K5BrCl4 (space group C2/m, #12) by r2SCAN+rVV10 => pressure derivative of the band gap 158 meV/GPa, calculated slope of Eg versus the natural logarithm of volume -3.18 eV, calculated aV (lowest direct gap) -3.18 eV, bulk modulus B 20.2 GPa